Computed values

CoPd3 (space group P63/mmc) by MEAM (force field) => enthalpy of mixing ΔH$_{mix}$ with respect to pure P63/mmc cobalt and P63/mmc palladium -87.67 meV/atom